Calculated properties

PBE run on FePt2 in I4/mmm, on the lattice of FeNi2 (remark: without LO-TO splitting) finished: top zone-centre optical mode = 409 1/cm
PBEsol run on BaSrHfSnO6 in #131, -3% biaxial strain in the (001) plane finished: energy difference ΔE with respect to the unstrained lattice = 32.64 meV per atom, avg. in-plane stress (+ = tension) = -13.12 GPa